{"compound": "rhombohedral potassium metaniobate", "method": "PBEsol", "lowest optical phonon at the zone centre (negative if imaginary) [cm⁻¹]": 179.3, "mean electronic relative permittivity": 5.548, "long-wavelength refractive index (mean over directions)": 2.355, "birefringence (extraordinary less ordinary index)": -0.088, "observed": "KNbO3 (Amm2): electronic permittivity 4.5 (single crystal, at 1060 nm, square of refractive index at 1.06 um), refractive index 2.2 (single crystal, at 633 nm); KNbO3 (orthorhombic, Amm2): size of the birefringence 0.1323 (single crystal, at 1064 nm)"}
{"compound": "Ge1 Si1 Ti1 Zr3", "space_group": "P-6m2", "method": "MACE-MPA-0 (machine-learned potential)", "lowest optical phonon at the zone centre (negative if imaginary) [cm⁻¹]": 75.78}
{"compound": "C6H4S4", "space_group": "P-1", "system": "external pressure of 1 GPa", "method": "r2SCAN+D3(BJ)", "lowest optical phonon at the zone centre (negative if imaginary) [cm⁻¹]": 29.17}
{"compound": "B1 Li1 N2 Zn1", "space_group": "I-4m2", "method": "PBEsol", "lowest optical phonon at the zone centre (negative if imaginary) [cm⁻¹]": 205.6, "mean electronic relative permittivity": 3.880, "long-wavelength refractive index (mean over directions)": 1.970, "birefringence (extraordinary less ordinary index)": 0.281}